Simulation summary

We ran r²SCAN on Co5O8 (space group F-43m) and found that its largest atomic moment is 2.64 μB, its magnetisation is 0.46 T, its size of the spin polarisation at Fermi level is 100 % and its lead of parallel spins over the best other order is 54 meV per magnetic atom.
We ran HSE06 on wurtz-stannite Ag2HgGeS4 (space group Pmn2_1) and found that its volume is 23.4 Å³ per atom.
When Cs2SiB4O9 (space group C2) is calculated with r²SCAN, the density is 3.51 g/cm³, the energy above competing phases is -10 meV/atom and the cohesive energy is 6.19 eV/atom.
We ran r2SCAN+rVV10 on Ag2MgSiO4 (space group I-4) and found that its volume is 12.8 Å³ per atom.
We ran r2SCAN, harmonic on HfTi2N (space group Cmmm) and found that its lowest optical phonon at Γ (negative if imaginary) by r2SCAN is 149 cm⁻¹, its highest phonon at Γ without the LO shift by r2SCAN is 644 cm⁻¹, its lowest phonon among the waves that double the cell (negative if imaginary) by r2SCAN is 73 cm⁻¹, its most imaginary phonon (negative, or 0 if there is none) by r2SCAN is 0 cm⁻¹, its top of the phonon spectrum by r2SCAN is 650 cm⁻¹ and its mean phonon frequency by r2SCAN is 297 cm⁻¹.
We ran the bands' velocities (r2SCAN, with PBEsol's spin-orbit correction) on Ta3GeC (space group Cmcm) and found that its plasma energy in r2SCAN, with any correction for spin-orbit coupling is 3.33 eV.
We ran r²SCAN on a (011)-oriented Sr2Pd5Sb3 surface (space group Ibam) and found that its work function is 4.00 eV.
When Tl3PrS3 (space group P2_1/m) is calculated with HSE06+D3 (remark: relaxed again to a volume 11% smaller than its try's), the highest vibration at Γ, without the longitudinal shift, in HSE06 is 280 cm⁻¹, the scattering efficiency of the strongest Raman line between 150 and 450 cm⁻¹ in HSE06 is 454.0 10⁻⁹ per cm and steradian, the share of the strongest Raman line between 150 and 450 cm⁻¹ in the spectrum's area, in HSE06 is 9 %, the scattering efficiency of all the Raman lines between 150 and 450 cm⁻¹, longitudinal ones aside, in HSE06 is 1348.5 10⁻⁹ per cm and steradian and the strongest Raman line between 150 and 450 cm⁻¹ in HSE06 is 187 cm⁻¹.
We ran r²SCAN on MnCoAl2 (space group I4/mmm) and found that its volume is 12.5 Å³ per atom.
When Mn3Ga2Al2 (space group C2/m) is calculated with r²SCAN, the largest atomic moment is 3.25 μB, the magnetisation is 0.00 T, the size of the spin polarisation at Fermi level is 0.00 % and the lead of parallel spins over the best other order is -84 meV per magnetic atom.
When perovskite SrBiO3 is calculated with derived from AMSET without the carriers' screening of phonons (r2SCAN's bands fitted to HSE06's, with spin-orbit coupling), and from the phonons' Boltzmann equation (r2SCAN), the peak figure of merit with holes at 600 K for the lattice scaled from 300 K is 0.384.
We ran r2SCAN, for the best-conducting or the mean polarisation on Ca2Al3Sn (space group Cm) (remark: above a zero of ε1 at 0.97 eV that is too damped to count) and found that its energy of the lowest plasmon for the best-conducting or the mean polarisation is 12.97 eV.
We ran DD-r2SCANH with spin-orbit coupling on CuAu-ordered GaAlAs2 (space group P-4m2) and found that its calculated band gap is 1.84 eV.
We ran HSE06 on BeGeAsP (space group Cc) and found that its complexity factor of the holes in HSE06 is 1.3, its hole mass in HSE06, in the lightest direction is 0.17 mₑ, its hole mass in HSE06, in the heaviest direction is 0.85 mₑ, its least vertical distance from the holes' band to the next, near its edge, in HSE06 is 0.04 eV, its assured complexity factor of the holes in HSE06 is 1.3 and its assured density-of-states mass of the holes in HSE06 is 0.39 mₑ.
When a (114)-oriented AgCu2SbTe4 surface (space group I-42m) is calculated with r2SCAN+rVV10, the surface energy is 0.45 J/m².
We ran r²SCAN on spinel MgCr2S4 and found that its largest atomic moment is 2.80 μB, its magnetisation is 0.53 T and its lead of parallel spins over the best other order is 9 meV per magnetic atom.
We ran PBEsol on SrNi2Ir3 (space group P6/mmm) and found that its net moment is 0.00 μB per atom.
When wurtz-stannite Cu2CdSiS4 is calculated with TASK, the calculated excess of the least direct gap over the band gap in TASK is 0.00 eV.
When NiAuSn2 (space group P-3m1) is calculated with r2SCAN+rVV10, the energy of formation is -0.21 eV per atom.
We ran r2SCAN+rVV10 on a (111)-oriented In4As3Te surface (space group I-42m) and found that its surface energy is 0.46 J/m².
When Au2GeTe2Se (space group Imm2) is calculated with r2SCAN+rVV10, the density is 7.89 g/cm³, the energy above competing phases is 148 meV/atom, the cohesive energy is 3.22 eV/atom and the states at Fermi level is 0.28 per eV per atom.
We ran r2SCAN, harmonic on ScO (space group Pmmn) and found that its lowest optical phonon at Γ (negative if imaginary) by r2SCAN is 81 cm⁻¹, its highest phonon at Γ without the LO shift by r2SCAN is 523 cm⁻¹, its lowest phonon among the waves that double the cell (negative if imaginary) by r2SCAN is 52 cm⁻¹, its most imaginary phonon (negative, or 0 if there is none) by r2SCAN is 0 cm⁻¹, its top of the phonon spectrum by r2SCAN is 523 cm⁻¹ and its mean phonon frequency by r2SCAN is 318 cm⁻¹.
We ran r2SCANh on Ca6TiO8 (space group Fm-3m) and found that its static permittivity is 14.6.
We ran strained cells' stresses (r2SCAN) on Zn5Se4S (space group R3m) and found that its longitudinal modulus, as AMSET was given it is 109 GPa.